1. gaseous GeCl2I⁺, singlet, cation of: dichloroiodogermyl radical: ωB97X-D3(BJ) Hirshfeld charge q(Ge) 0.57 e, Hirshfeld charge per Cl atom 0.07 e, Hirshfeld charge q(I) 0.29 e
2. Cu (Fm-3m), adsorbed atomic Cl on the (111) surface, unreconstructed, with the A step (close-packed, with a square microfacet), on the vicinal (557) surface with terraces 12.4 Å wide, one Cl per 7.6 Å of step, with Cl at the step, bonded to 2 Cu of the step's edge and 1 Cu of the terrace: DFT (PBEsol) height h above the ideal (unrelaxed) step edge 1.73 angstrom, Δx from the unrelaxed step edge (+x towards the lower terrace) -0.31 angstrom, shortest chlorine-copper distance 2.25 angstrom
3. Sn-alloyed polar Pca2₁ HfO₂ with Sn on 6.25% of cation sites, (001) film, εxx = εyy = +2%, single SQS cell (Hf₃₀Sn₂O₆₄): r²SCAN+rVV10 (remark: not checked against measurements) tr(ε^S)/3 (static, relative) 23.2, κ along the surface normal of the film (static, fixed strain) 24.2, mean optical dielectric constant 4.70, static dielectric constant along the long a axis at fixed strain 19.2, static dielectric tensor component ε22 at constant strain 26.3, static dielectric constant parallel to the polarization axis c at constant strain 24.2
4. reaction of F⁻ with the SiGe oxide cluster model SiF₃-OGe(OH)₃ that breaks the Si–O bond in aqueous solution, with 3 extra explicit water molecules and 1 M etchant, via an associative route: ωB97M-V/SMD//B3LYP-D4 (remark: this method missed its lab check; no saddle was found, so a constrained structure stands in for it) relative electronic energy of TS1 (Si–F bond forming, separated reactants = 0) -58.7 kJ mol⁻¹
5. gas-phase dissociation Hf(OEt)2 → Hf(OEt) + OEt: CCSD(T)//ωB97X-D3(BJ) (remark: not checked against measurements; a structure keeps a stray imaginary mode) BDE(0 K) 5.28 eV
6. HfO₂ (Pca2₁), (111) film, +2% biaxial strain, homogeneous switching via Pbcm with O crossing the cation planes: r²SCAN+rVV10 cell volume per cation at the saddle point 33.22 Å³, computed band gap (at the transition state) 4.8 eV
7. amorphous In-Zn oxide (In:Zn = 1:1), O atom (bonded to 2 In and 1 Zn; to 3 In and 1 Zn without the defect; 1.60 Å from the defect) at interstitial H (charge +1; as a hydroxyl; nearest metals In at 2.3 Å, Zn at 2.5 Å, In at 2.6 Å, In at 2.6 Å and In at 2.9 Å): LAK on r²SCAN geometries (remark: such values missed their lab check; a learned potential made the glass) C_Q(¹⁷O) -3.38 MHz
8. OH-terminated α-cristobalite SiO₂(101) with 4.9 single Si-OH groups per nm², band of the symmetric Si-O stretch of O bonded to C and Si (mixed with the skeletal bend at Si bonded to C and three O; one mode per cell) at the reacting site after the step O-H* + Si(nPr)(OMe)3 → O-Si(nPr)(OMe)2* + MeOH, computational cell 1.6 nm² in area: DFT (PBEsol) (remark: such values missed their lab check in r2SCAN+rVV10; the product may have lower forms) wave number (harmonic) 761 1/cm
9. pristine Ru(0001), reaction Ru(PhEt)(Et-chd) → Ru(PhEt)* + Et-chd* (Ru(PhEt)(Et-chd) = (1-ethyl-1,4-cyclohexadiene)(ethylbenzene)ruthenium) at a full inhibitor layer of 3-hexyne (bound by hexyne → C6H9* + ½ H2; 3.2 per nm²), less one molecule per cell,, 1.57 nm² supercell, gas pressure 10 Pa: transition-state theory on r²SCAN+rVV10 (remark: not checked against measurements; from a constrained structure, not a true saddle; the final products' energy is unknown; with estimated vibrations) log10(net TOF / s⁻¹) at 150 °C, without competing reactions -46.2, log10(net TOF / s⁻¹) at 250 °C, without competing reactions -37.4, log10(net TOF / s⁻¹) at 350 °C, without competing reactions -31.4
10. Ge–H bond-breaking reaction between the OH⁻ anion and the Ge model cluster GeH(GeH₃)₂-H with water as solvent, adduct-free direct pathway, 1 M etchant, 3 added explicit waters: PBE0-D3(BJ)/SMD//B3LYP-D4 (remark: this method missed its lab check; the change with temperature is unreliable; rough, as its top isn't a saddle; ωB97M-V's barriers for Ge and SiGe are far above those from measured etch rates) per-bond log10 TST rate (rate in s⁻¹) for 1 M etchant at T = 80 °C -6.9
11. trigonal yttrium oxyfluoride, point defect H_F, Δμi = 0 for all elements, relative to the elemental phases: r²SCAN with HSE06 band edges (remark: not checked against measurements) formation energy ΔEf with the Fermi level at the center of the bandgap 5.23 eV, favored charge state for the Fermi level at the gap center 0.00 e
12. TiSi2 (Cmcm), F migration by the interstitial mechanism, at the highest saddle for diffusion within the (010) plane, F next to 2 Si and 1 Ti: r2SCAN meta-GGA shortest fluorine-silicon distance 1.68 angstrom, shortest fluorine-titanium distance 2.03 angstrom, distance from F to the nearest ideal Si lattice site 1.07 angstrom, F jump distance 1.36 angstrom